Calculated properties

Formula  Symmetry  Functional  Result
Mg₃NiPt₂Sn₃  P-62m, #189  r2SCAN meta-GGA  solar absorption efficiency of a flat surface 35 %; −ε′/ε″ (633 nm) 0.39; reflectance at 633 nm 60 %; daylight transmittance at a film thickness of 10 nm 25 %; difference in reflectivity between polarization directions at a wavelength of 633 nm 20 points; avg. imaginary dielectric constant from band-to-band transitions (800–2500 nm) 41.0
SbSn₂Te₂  I4/mmm, #139  r2SCAN meta-GGA  solar absorption efficiency of a flat surface 26 %; −ε′/ε″ (633 nm) 0.72; reflectance at 633 nm 76 %; daylight transmittance at a film thickness of 10 nm 13 %; difference in reflectivity between polarization directions at a wavelength of 633 nm 3 points; avg. imaginary dielectric constant from band-to-band transitions (800–2500 nm) 84.6
Cu₂Sb₂Sr  P4/nmm, #129  r2SCAN meta-GGA  solar absorption efficiency of a flat surface 49 %; −ε′/ε″ (800 nm) 0.02; reflectance at 800 nm 53 %; daylight transmittance at a film thickness of 10 nm 34 %; difference in reflectivity between polarization directions at a wavelength of 800 nm 33 points
In₃Sr  I4/mcm, #140  r2SCAN+rVV10  solar absorption efficiency of a flat surface 19 %; −ε′/ε″ (532 nm) 1.61; reflectance at 532 nm 79 %; daylight transmittance at a film thickness of 10 nm 25 %; difference in reflectivity between polarization directions at a wavelength of 532 nm 0 points; ratio of the second-largest to the largest principal plasma energy 1
CaPb₃Sn  Cmmm, #65  r2SCAN meta-GGA  solar absorption efficiency of a flat surface 21 %; −ε′/ε″ (633 nm) 1.07; reflectance at 633 nm 78 %; daylight transmittance at a film thickness of 10 nm 17 %
SbSnTi  Fddd, #70  r2SCAN meta-GGA  solar absorption efficiency of a flat surface 43 %; −ε′/ε″ (633 nm) 0.00; reflectance at 633 nm 53 %; daylight transmittance at a film thickness of 10 nm 19 %; difference in reflectivity between polarization directions at a wavelength of 633 nm 9 points; avg. imaginary dielectric constant from band-to-band transitions (800–2500 nm) 38.0
Mg₈PtSr  P4/m, #83  r2SCAN meta-GGA  solar absorption efficiency of a flat surface 22 %; −ε′/ε″ (633 nm) 1.52; reflectance at 633 nm 77 %; daylight transmittance at a film thickness of 10 nm 35 %
C₄CuLu₃  Immm, #71  r2SCAN meta-GGA  solar absorption efficiency of a flat surface 52 %; −ε′/ε″ (633 nm) 0.00; reflectance at 633 nm 44 %; visible light transmittance of a 10 nm thick film 42 %
LiNiSb  R-3m, #166  r2SCAN meta-GGA  solar absorption efficiency of a flat surface 42 %; −ε′/ε″ (633 nm) 0.58; reflectance at 633 nm 56 %; daylight transmittance at a film thickness of 10 nm 45 %; difference in reflectivity between polarization directions at a wavelength of 633 nm 23 points; avg. imaginary dielectric constant from band-to-band transitions (800–2500 nm) 23.4
NiPdSb₂  P-3m1, #164  r2SCAN meta-GGA  solar absorption efficiency of a flat surface 34 %; −ε′/ε″ (350 nm) 0.09; reflectance at 350 nm 47 %; daylight transmittance at a film thickness of 10 nm 28 %; difference in reflectivity between polarization directions at a wavelength of 350 nm 9 points
AuCaIn₂  Cmcm, #63  r2SCAN+rVV10  solar absorption efficiency of a flat surface 39 %; −ε′/ε″ (633 nm) 0.09; reflectance at 633 nm 56 %; daylight transmittance at a film thickness of 10 nm 20 %; difference in reflectivity between polarization directions at a wavelength of 633 nm 22 points
AcLiSSb₂  P4/nmm, #129  r2SCAN+rVV10  solar absorption efficiency of a flat surface 40 %; −ε′/ε″ (1064 nm) 1.32; reflectance at 1064 nm 65 %; daylight transmittance at a film thickness of 10 nm 63 %; difference in reflectivity between polarization directions at a wavelength of 1064 nm 62 points